Computed values

Compound  Symmetry  System  Functional  Lowest Γ-point phonon frequency excluding acoustic modes (imaginary reported as negative) [cm^-1]
ZrAuCuZn  F-43m, no. 216  -  HSE06  102.9
AgBi3S6  P-1, no. 2  +1.6% [010] uniaxial strain  PBEsol  27.68